Calculations on Hf(OiPr)4 adsorbed on amorphous SiO2 with 2.1 OSiMe3 and 2.1 OH per nm² (non-dissociative adsorption, θ = 0.69 nm⁻²) with r2SCAN+rVV10 (remark: one small patch, and a learned potential made the glass; the surface is metastable, as it has a lower form; at best metastable, as a reacted form is lower in r2SCAN+rVV10) yield a min. d(Hf–O), adsorbate Hf to surface O of 2.47 Å, a shortest hydrogen bond donated by surface O-H groups, H···O distance of 1.82 Å, a largest change in Hf-O bond length on adsorption of 0.081 Å, a largest change in C-O bond length on adsorption of 0.020 Å and a largest-magnitude change in C-C bond length on adsorption (signed) of -0.011 Å.
With vdW-DF2, we obtain for Hf(OMe)4 adsorbed on W(110), with half a layer of O in threefold hollows (2×1) (non-dissociative adsorption, θ = 0.88 nm⁻²) a min. d(Hf–O), adsorbate Hf to surface O of 2.19 Å.
Calculations on HfCl₄ on TiN(111) terminated by a complete O layer in the following N positions, with H on one third of the O (non-dissociative adsorption, θ = 1.08 nm⁻²) with r2SCAN+rVV10 (remark: an idealized termination) yield a min. d(Hf–O), adsorbate Hf to surface O of 2.02 Å, a minimum H-bond length, surface O-H···Cl (H···acceptor distance) of 2.05 Å and a largest change in Hf-Cl bond length on adsorption of 0.126 Å.
Calculations on Hf(OiPr)4 adsorbed on Mo(110), with half a layer of O in threefold hollows (2×1) (non-dissociative adsorption, θ = 0.55 nm⁻²) with r2SCAN+rVV10 yield a min. d(Hf–O), adsorbate Hf to surface O of 2.17 Å, a min. d(O–Mo), adsorbate O to surface Mo of 2.13 Å, a largest change in Hf-O bond length on adsorption of 0.215 Å, a largest change in C-O bond length on adsorption of 0.050 Å and a largest change in C-H bond length on adsorption of 0.049 Å.
With vdW-DF2, we obtain for HfF₄ adsorbed on the Ru(0001)(2×2)-O surface with O in hcp hollows at 1/4 ML (non-dissociative adsorption, θ = 0.99 nm⁻²) a min. d(Hf–O), adsorbate Hf to surface O of 2.28 Å.